Calculated properties

[DFT (r2SCAN)] LuMgBC2 in No. 8: elastic shear modulus = 53 GPa, modulus of elasticity in tension = 138 GPa
[DFT (r2SCAN)] Co2NiBe2 in No. 139: elastic shear modulus = 112.4 GPa, modulus of elasticity in tension = 280 GPa
[DFT (r2SCAN)] ScNi4Au in No. 216: elastic shear modulus = 85.4 GPa, modulus of elasticity in tension = 221 GPa
[DFT (r2SCAN)] Al3BC in No. 194: elastic shear modulus = 96 GPa, modulus of elasticity in tension = 235 GPa
[DFT (r2SCAN)] WFeP2 in No. 194, treated as non-magnetic: elastic shear modulus = 125 GPa, modulus of elasticity in tension = 319 GPa
[DFT (r2SCAN)] β-gadolinium dihydride: elastic shear modulus = 51 GPa, modulus of elasticity in tension = 127 GPa
[DFT (r2SCAN)] RhAgCd2H2 in No. 123: elastic shear modulus = 35 GPa, modulus of elasticity in tension = 95 GPa
[r²SCAN+rVV10] BaHgSe2 in C2/m: elastic shear modulus = 14 GPa, modulus of elasticity in tension = 35 GPa
[DFT (r2SCAN)] NaAlSe2 in No. 140: elastic shear modulus = 12.1 GPa, modulus of elasticity in tension = 32 GPa
[r²SCAN+rVV10] Tl2HgSnSe4 in No. 21: elastic shear modulus = 13 GPa, modulus of elasticity in tension = 36 GPa
[DFT (PBE)] GdCo2B2 in No. 139: elastic shear modulus = 101 GPa, modulus of elasticity in tension = 244 GPa
[DFT (r2SCAN)] LiYb2Pb in No. 225: elastic shear modulus = 20.9 GPa, modulus of elasticity in tension = 53 GPa
[r²SCAN+U] Rb2CrBr2Cl2 in No. 64: elastic shear modulus = 9 GPa, modulus of elasticity in tension = 22 GPa
[r²SCAN+U] NiSn(BO3)2 in No. 148: elastic shear modulus = 92 GPa, modulus of elasticity in tension = 236 GPa
[DFT (r2SCAN)] CmTa4C5 in R-3m: elastic shear modulus = 192.3 GPa, modulus of elasticity in tension = 468 GPa
[DFT (r2SCAN)] MoCr2Co2Be18 in Fd-3m: elastic shear modulus = 128 GPa, modulus of elasticity in tension = 297 GPa
[DFT (r2SCAN)] CoBe3 in I4/mmm: elastic shear modulus = 108.2 GPa, modulus of elasticity in tension = 266 GPa
[DFT (PBE)] ErAlO3 in Pnma: elastic shear modulus = 114 GPa, modulus of elasticity in tension = 287 GPa
[DFT (r2SCAN)] LaNiPt4 in P-6m2: elastic shear modulus = 70 GPa, modulus of elasticity in tension = 188 GPa
[DFT (r2SCAN)] LiEuSb in No. 62: elastic shear modulus = 31 GPa, modulus of elasticity in tension = 72 GPa
[DFT (r2SCAN)] Heusler Ru2MnGa: elastic shear modulus = 132 GPa, modulus of elasticity in tension = 332 GPa
[DFT (r2SCAN)] Gd2Rh6B in Fm-3m: elastic shear modulus = 79 GPa, modulus of elasticity in tension = 207 GPa
[DFT (r2SCAN)] Zr4CrSi3 in No. 140: elastic shear modulus = 73 GPa, modulus of elasticity in tension = 184 GPa
[DFT (r2SCAN)] Ce7O12 in R-3: elastic shear modulus = 59 GPa, modulus of elasticity in tension = 157 GPa